- amorphous SiO2 with a surface OH concentration of 4.1 × 10¹⁴ cm⁻², etch step (*O)SiF3 + HF(g) + HF(g) → *OH + HF(g) + SiF4(g) (HF breaking the last Si-O back bond, with a second HF as the proton's relay; once the site has reacted with 2 HF), Si site, starting bonds (Å): F 1.57, F 1.57, F 1.57, O 1.59, cell 1.45 nm²: r²SCAN+rVV10 (remark: one patch of a glass that a learned potential made; one site of one small amorphous model; the surface is metastable, as it has a lower form) bond distance of the new O–H bond in the final state 0.96 Å